SCAN+rVV10 predicts that trigonal AlSc4YN6 [P3m1, No. 156] (remark: doubtful: it includes the strain energy of another functional's geometry) has a heat of formation of -2.04 eV per atom. MACE-MPA-0 (machine-learned potential) gives orthorhombic Rh5Si3 [Pbam, No. 55] a heat of formation of -0.77 eV per atom. vdW-DF-cx gives Rb4RhO4 [C2/m] a heat of formation of -1.38 eV per atom. HSE06 hybrid DFT gives monoclinic SnBa4Si2Ge9 [Cm, No. 8] (remark: doubtful: it includes the strain energy of another functional's geometry) a heat of formation of -0.26 eV per atom. vdW-DF2 predicts that Mg3Pb4Se7 [C2/m] (remark: doubtful: it includes the strain energy of another functional's geometry) has a heat of formation of -0.86 eV per atom. MS-B86bl predicts that orthorhombic U2Ce2B3C5 [Pmm2, No. 25] (remark: doubtful: it includes the strain energy of another functional's geometry) has a heat of formation of -0.31 eV per atom. SevenNet-l3i5 (machine-learned potential) predicts that Sc6ZnBi2 [P-62m] has a heat of formation of -0.47 eV per atom. HSE06 hybrid DFT gives tetragonal Ga4V2Hf [I4/mmm, No. 139] (remark: doubtful: it includes the strain energy of another functional's geometry) a heat of formation of -0.44 eV per atom.